{"formula": "P-decorated Σ3(111)/[1-10] coherent twin GB in fcc-Cu", "case": "substituted for Cu, areal solute concentration 6.02 atoms/nm²", "xc": "r2SCAN", "remark": "the solute's site lies off the boundary plane", "d_min(P-Cu) [angstrom]": 2.53, "Bader partial charge on the P solute [e]": -0.56, "grain boundary expansion relative to the clean boundary, measured along the boundary normal [angstrom]": 0.00}
{"formula": "tetragonal Al₂Cu", "sg": "No. 140", "case": "diffusion of interstitial P, at the energy maximum along the 3D migration pathway, 3 Cu and 3 Al around P, host Al pushed off regular sites", "xc": "r2SCAN", "shortest P-Cu interatomic distance [angstrom]": 2.20, "shortest P-Al interatomic distance [angstrom]": 2.23, "off-center displacement of P from the vacancy at the nearest ideal Al site [angstrom]": 0.78, "phosphorus hopping distance [angstrom]": 2.99}